transition-state theory on HSE06-D3(BJ)//r²SCAN+rVV10 with a ωB97M-V cluster correction gives the reaction O-H* + SiI4 → O-SiI3* + HI (first ligand exchange) on α-cristobalite SiO2(101) at a hydroxyl coverage of 4.9 nm⁻² (one OH per silanol Si) (simulation box cross-sectional area: 1.63 nm2) (remark: r2SCAN+rVV10 missed its lab check on barriers) a lg(k/s⁻¹) for passage over the barrier from the adsorbed state at 300 °C of 2.2 and a lg(k/s⁻¹) for passage over the barrier from the adsorbed state at 400 °C of 3.7. PBEsol on HSE06 geometries gives the point defect Hg_In in c-indium(III) oxide (charge 0, spin 1/2, on the In site with 6 O at a mean 2.19 Å, about C2 symmetry, nucleus: In with 6 O at 2.14 to 2.23 Å, 4.35 Å from the atom with the most spin, mean of 2 alike) an indium-115 quadrupole coupling constant eQV_zz/h of -131 MHz and an integrated spin magnetization in the atom's Voronoi volume of -0.001 electrons. HSE06 on r²SCAN geometries predicts that interstitial Fe in amorphous Al2O3 (q = +3 e, Fermi level in mid-gap, arithmetic mean over the global-minimum sites of the cells) (remark: not checked against measurements; a learned potential made the glass; the glass settled further in some cells) has a solution energy relative to an isolated Fe atom of -2.16 eV. optB88-vdW//rev-vdW-DF2 gives the reaction H2* + Cl* → HCl* + H* on Al-terminated RuAl(100) precovered with 5.6 Cl per nm² (1.07 nm² cell) (remark: the same calculation in rev-vdW-DF2 missed its lab check on clean surfaces' barriers; the search may have missed a lower arrangement of the layer; it binds differently on the clean surface; the clean surface's value is doubtful) an E_TS(covered) − E_TS(clean), both relative to the gas phase of 0.06 eV. rev-vdW-DF2 with spin-orbit coupling gives a bilayer of GaSe-type GaInS2 (S-Ga-In-S from the bottom) in AbbA BccB stacking (registry given bottom first, anions in caps) (remark: not checked against measurements) a valence band edge E_v relative to the upper vacuum level (at fractional position 0.21 along the line from Γ to K) of -6.535 eV, a share of the VBM partial charge density in layer 1 from the bottom of 30 %, a share of the VBM partial charge density in layer 2 from the bottom of 70 %, a CBM energy at the Γ point referenced to the top-surface vacuum level of -5.210 eV, a layer-resolved CBM weight (layer 1, numbered bottom to top) of 75 % and a layer-resolved CBM weight (layer 2, numbered bottom to top) of 25 %. rev-vdW-DF2 gives the reaction HF* → F* + H* on Si-terminated MnP-type RhSi(011) (axes b < a < c) precovered with 10.1 F per nm² (slab area 1.58 × 10⁻¹⁴ cm² per cell) (remark: this method missed its lab check on clean surfaces' barriers; the surface itself rearranges; the layer rearranges into a lower form than its reference; the layer has a lower arrangement that the search missed; counts from the reactant's rearranged layer; the top may be too high, as its layer is in a higher form than the reactant's; may include a further rebuilding of the surface) an activation energy from the adsorbed reactant of 0.52 eV. harmonic transition-state theory on RPBE//rev-vdW-DF2 gives H2O2* → OOH* + H* on Mo(110) already carrying 8.9 × 10¹⁴ Cl adatoms/cm² (slab area 1.12 × 10⁻¹⁴ cm² per cell) (remark: only an estimate, as no saddle converged; may be too fast, as any rise to the separated fragments isn't counted; a reactant or product has no intact minimum) a log₁₀ of the reaction probability per gas-surface collision at 300 °C, without blocking by the layer of -17.2. r²SCAN ΔSCF on r²SCAN+rVV10 geometries gives an F atom (bonded to C; one of 3 alike) of intact adsorbed CF3 on Ru(0001)-(1×1)-H with H in all fcc hollows (areal coverage of 0.99 per square nanometer) (remark: its lab check passed, but had no case like this; at best metastable, as a reacted form is lower) a binding energy of the F 1s photoemission line (zero at the Fermi level, calibrated using one measured line) of 685.97 eV. PBEsol + harmonic transition-state theory on rescaled r²SCAN geometries and vibrations predicts that an extra H atom in amorphous Ru70Ta30 (mean over cells, no tunneling) (remark: the same calculation in r2SCAN missed its lab check on diffusion barriers; for H in metallic glasses such barriers are mostly above the measured ones; a learned potential made the glass; may be off by several orders of magnitude) has a log10 of the diffusion coefficient in m²/s at 25 °C of -16.9, a log10 of the diffusion coefficient in m²/s at 100 °C of -14.8 and a log10 of the diffusion coefficient in m²/s at 400 °C of -11.2. DD-r²SCAN gives the point defect Li_Be in wurtzite beryllia in P63mc (N↑ − N↓ equivalent to 1 μB at q = 0 and 0 μB at q = -1) an acceptor ionization energy (0/−1) of 2.04 eV and a transition level ε(0/−1) measured down from the CBM of 9.67 eV. PW6B95-D3(BJ)//ωB97X-D3(BJ) predicts that the protonolysis channel of the gas-phase YCl3 + CH3CH(CH3)OH reaction leading to Y(CH3CH(CH3)O)Cl2 + HCl (remark: the same calculation in ωB97M-V missed its lab check on transition metals' reaction enthalpies) has a ΔH of reaction at 298 K of 27.9 kJ mol⁻¹. TASK predicts that substitutional C on an O site near the amorphous HfO2/amorphous In3GaZn2O8 interface (0.5 Å into the a-In3GaZn2O8 from interface 1) (remark: one site in one model; one charge is only metastable; the glass itself may hold the carrier; the defect moves or rebonds away from this site; includes a wider rearrangement of the stack; the same calculation in HSE06 missed its lab check) has a thermodynamic transition level ε(+6/+4) relative to the valence band maximum of amorphous In3GaZn2O8 of 2.19 eV. harmonic transition-state theory on RPBE//rev-vdW-DF2 gives H atom transfer from adsorbed Si2H6 to the Si-terminated Mo5Si3(110) surface, leaving SiH3SiH2* (remark: it probably has a faster way to split; no saddle, as the path falls straight to the products; a reactant or product has no intact minimum) a log10 of the backward rate constant in site⁻¹ s⁻¹ at 300 °C and unit coverages of 8.2. r²SCAN predicts that the Be_Ga–Ti_Ga complex in beta-gallium(III) oxide in C2/m (global-minimum configuration found for each charge state) (remark: the supercell may bias an open shell's anisotropy; not checked against measurements) has a lowest principal value of the elastic dipole tensor for q = -1, E_F = E_VBM (positive = expansive) of -5.6 eV, an intermediate principal value of the elastic dipole tensor (positive = expansive) for charge state -1, Fermi level at the VBM of -3.7 eV and a highest elastic dipole principal value for the defect with charge -1, Fermi level at the top of the valence band (expansion positive) of -3.2 eV. r²SCAN with HSE06 band edges predicts that Sn on Mg's site in MgZn3Se4 in P-43m (an ordered alloy) has a ZPL (h⁺ capture at q = +1) of 1.32 eV, a d_FC (hole capture, initial charge state +1) of 0.47 eV, a mean energy of the phonons coupled to hole capture by a centre of charge +1 of 21 meV, a lower bound on the Huang–Rhys factor S for hole capture in charge state +1 of 22.6, a ΔE_b (classical, nonradiative hole capture, q = +1) of 0.38 eV and a luminescence band width at 300 K for capture of a hole by the defect with charge +1 of 0.38 eV. HSE06 ΔSCF gives a C atom (bonded to 1 C at 1.57 Å and 3 Si at 1.93 to 1.95 Å; 1.7 Å from the defect's centre; 3.9 Å into the 4H-SiC from the interface) at a Si vacancy (charge +1; spin moment 1 μB; 5.3 Å into the 4H-SiC from the interface) in a stack of SiO2 on 4H-SiC(11-20) (remark: atoms' shifts narrowly missed their lab check; one small model of the interface; the mean of any spin-split line; atoms move off their sites) a change in the same atom's C 1s binding energy on introducing the defect of 1.07 eV. transition-state theory on RPBE with r²SCAN+rVV10's prefactor gives one adsorbed W atom on a (111)-oriented Ir substrate compressed by 1.5% along both in-plane directions (remark: not checked against measurements) a rate constant k_hop(25 °C) per path, easiest direction of 80 s⁻¹, a rate constant k_hop(100 °C) per path, easiest direction of 11000 s⁻¹, a rate constant k_hop(250 °C) per path, easiest direction of 2.8e+06 s⁻¹ and a rate constant k_hop(400 °C) per path, easiest direction of 6.2e+07 s⁻¹. r²SCAN predicts that a Ga dangling bond (backed by three N) with the Ga replaced by Si, near the interface of SiO2 on the polar faces of Al0.25Ga0.75N (0.5 Å from interface 1 on the Al0.25Ga0.75N side, metal-face Al0.25Ga0.75N(0001) in contact with SiO2) (remark: one site in one model; shallow levels aren't counted; a nearby site is lower; a lower state of another sort isn't counted) has a lowest-energy charge state with the Fermi level at the Al0.25Ga0.75N valence band edge of 2 e and a stable charge state for the Fermi level at the Al0.25Ga0.75N conduction band minimum of 0.00 e. r²SCAN+rVV10 predicts that the reaction PH3(g) + Cl* → PH2* + HCl(g) (exchange with a surface group; the molecule's H atom bonds to the surface group's Cl atom, and the rest of the molecule stays on the surface) at a surface Ga atom on otherwise clean GaP(001)-2×4, mixed-dimer model (with H bound to one P next to the site, in a cell of 2.36 nm²) (remark: its k-points omit Γ, so the gap may be too wide) has a slab HOMO energy vs. vacuum before reaction of -5.22 eV, a slab LUMO energy relative to vacuum before the reaction step of -3.76 eV and a vacuum-aligned highest occupied eigenvalue of the slab in the final state without any gas-phase product of -4.90 eV. DD-r²SCAN predicts that the point defect Ru_i in diamond cubic silicon (N↑ − N↓ equivalent to 1 μB at q = +1 and 2 μB at q = 0) (remark: such values missed their lab check) has a vertical luminescence energy for conduction-band electron capture, initial defect charge +1 of 1.05 eV, an E_opt (vertical), electron photoionization to the conduction band from charge 0 of 1.10 eV and a vertical photoionisation energy for hole release from charge state +1 of 0.09 eV. ωB97M-V//ωB97X-D3(BJ) gives the pre-reaction complex of the gas-phase protolysis Ta(CH3)3Cl2 + CH3CH2OH → Ta(CH3CH2O)(CH3)2Cl2 + CH4 (2S+1 = 1) (remark: not checked against measurements) an enthalpy at 298 K with respect to the infinitely separated reactants of -37.8 kJ mol⁻¹. ωB97M-V//r²SCAN+rVV10 predicts that the reaction N-H* + AlBr3 → N-AlBr2* + HBr (first ligand exchange) on AlN(10-10), with one NH2 on each top Al and one H on each top N (0.93 nm² cell) (remark: r2SCAN+rVV10 missed its lab check on barriers) has an E_a, largest rise from a local minimum to a saddle point of 0.61 eV and a reverse reaction barrier, largest minimum-to-saddle-point rise of 0.66 eV. HSE06 ΔSCF on r²SCAN geometries gives an O atom (neighbours Ga at 1.85 Å (which has 4 O), Zn at 1.97 Å (4 O), Zn at 2.01 Å (4 O), Zn at 2.03 Å (3 O); 3.35 Å from the defect) at an O vacancy (charge 0; the missing O was bonded to 4 Zn; nearest metals Zn at 1.5 Å, Zn at 1.7 Å, Zn at 2.4 Å, Zn at 2.9 Å and Zn at 3.0 Å) in amorphous gallium zinc oxide with an atomic Ga:Zn ratio of 1:5 (remark: not checked against measurements; a learned potential made the glass; includes a lasting rearrangement of the glass) a ΔE_B(O 1s) with respect to the pristine-film O average of 0.18 eV. r²SCAN gives the point defect N_i in 3C-silicon carbide in F-43m (3C polytype, charge 0, C2v symmetry, local vibrational mode: the 3rd highest of 4) a harmonic vibrational frequency of 1036 cm-1 and a harmonic LVM frequency (defect nitrogen as ¹⁵N instead of ¹⁴N) of 1011 cm-1. r²SCAN predicts that the point defect Zn_i in hexagonal AlCTa2 in P63/mmc (remark: not checked against measurements) has a solution energy of Zn relative to bulk Zn of 1.45 eV. harmonic transition-state theory on r²SCAN+rVV10//rev-vdW-DF2 predicts that the reaction Si2Cl6* → 2 SiCl3* on Ni-terminated δ-Ni2Si(100) (axes b < a < c) precovered with 13.4 Si per nm² (slab area 1.05 × 10⁻¹⁴ cm² per cell) (remark: the same calculation in rev-vdW-DF2 missed its lab check on clean surfaces' barriers; the surface itself rearranges; a lower path, on which other bonds change too, may exist; only an estimate, as no saddle converged) has a log10 of the backward rate constant in site⁻¹ s⁻¹ at 300 °C and unit coverages of -14.4. r²SCAN+rVV10 gives the 6-cation-layer free-standing (0001) slab of hexagonal wurtzite ZnO (P63mc) (4 each of Cl⁻ and H⁺ adsorbed on the positive and negative surfaces, respectively, per 2×2 cell of 36 Å²) (remark: not checked against measurements) an interplanar spacing of cation planes 1 and 2, indexed from the surface the polarization points toward of 2.632 Å, an interplanar spacing of cation planes 2 and 3, indexed from the surface the polarization points toward of 2.606 Å, an interplanar spacing of cation planes 3 and 4, indexed from the surface the polarization points toward of 2.607 Å, an interplanar spacing of cation planes 4 and 5, indexed from the surface the polarization points toward of 2.609 Å and an interplanar spacing of cation planes 5 and 6, indexed from the surface the polarization points toward of 2.602 Å. rev-vdW-DF2 gives inward diffusion of H at the Pd(111) surface (the most weakly bound atom of an adsorbed layer of 10.1 H atoms/nm² (6 per cell), with the others left on the surface, from its most stable site up to 2.15 Å deep to that 2.15 to 4.3 Å deep) (remark: not checked against measurements) an effective barrier for the overall process, ZPE not included of 0.24 eV, a zero-point energy correction to the barrier of 0.07 eV and a frequency factor at 300 °C of 5.5e+12 s⁻¹. r²SCAN-D4//ωB97X-D3(BJ) predicts that gas-phase silyl group transfer between InF3 and SiH2Cl2 producing In(SiHCl2)F2 and HF (remark: not checked against measurements) has a ΔH of reaction at 298 K of -2.5 kJ mol⁻¹. r²SCAN+rVV10 predicts that the short-circuited RuO2(100)/Pca2_1-Hf0.5Zr0.5O2(001)/RuO2(100) heterostructure with each electrode terminated by its O plane (8 cation planes thick, ordered alloy, rutile RuO2 strained to fit the film, abrupt single-domain model, polarization counted from cubic fluorite, with 1 O added for each outermost cation at its top interface, polarized toward the top interface) (remark: not checked against measurements) has an out-of-plane strain at the film center relative to bulk with the same in-plane lattice parameters of -0.9 % and a bulk ⟨Δz⟩ (mean out-of-plane polar cation–anion offset) of 0.29 Å. HSE06 gives the point defect P_Si in orthorhombic Si2ON2 (disilicon dinitride oxide) in Cmc21 (remark: the host's gap may be too narrow; this method missed its lab check) a transition level ε(−1/−3) measured from the VBM of 5.85 eV and a transition level ε(−1/−3) measured down from the CBM of 0.75 eV. r²SCAN gives the point defect Pd_Ti in tetragonal Ti2N (dititanium nitride) in P42/mnm (remark: not checked against measurements) a solution energy of Pd relative to bulk Pd and bulk Ti of 2.85 eV.